Simulation summary

We ran r²SCAN+U on Fe₈Sb₂O₁₅ (space group R32, rhombohedral) and found that its volume is 12.5 Å³/atom.
When Sr₃MgCdSb₂Te₂ (space group R3m, rhombohedral) is calculated with r²SCAN+rVV10, the volume is 33.2 Å³/atom.
When AgAl(CO₃)(OH)₂ (space group Imma, orthorhombic) is calculated with r²SCAN, the volume is 10.1 Å³/atom.
We ran r²SCANh on MgBeS₂ (space group I4̄2d, tetragonal) and found that its volume is 18.1 Å³/atom.
We ran r²SCAN on Cs2Zr9Ru12Al5Sb2 (space group P-4m2) and found that its volume is 21.9 Å³/atom.
We ran r²SCAN on YCu₃Au₂ (space group R3m, rhombohedral) and found that its volume is 15.9 Å³/atom.
When CaCoSi (space group Pnma, orthorhombic) is calculated with r²SCAN, the volume is 16.7 Å³/atom.
When Sr₅Ga₆O₁₄ (space group P2₁/c, monoclinic) is calculated with r²SCAN, the volume is 14.5 Å³/atom.
We ran PBEsol on Ca₂(C₂)(CN₂) (space group C2/m, monoclinic) and found that its volume is 15.0 Å³/atom.
We ran r²SCAN+rVV10 on Rb₂CuAl₄Si₂ (space group I4/mmm, tetragonal) and found that its volume is 22.4 Å³/atom.
We ran r²SCAN on YHfF7 (space group P21) and found that its volume is 15.3 Å³/atom.
We ran r²SCAN+rVV10 on CsSe₃S₃ (space group P1̄, triclinic) and found that its volume is 30.6 Å³/atom.
We ran r²SCAN on ordered SrSn₀.₂₅Si₀.₇₅N₂ (space group P1, triclinic) and found that its volume is 15.0 Å³/atom.
When LiCdAlTe₃ (space group C222, orthorhombic) is calculated with r²SCAN+rVV10, the volume is 31.1 Å³/atom.
When WAs2O7 (space group P21) is calculated with r²SCAN+U, the volume is 15.3 Å³/atom.
We ran r²SCAN on Mo₃IrPtB₃ (space group R3m, rhombohedral) and found that its volume is 12.6 Å³/atom.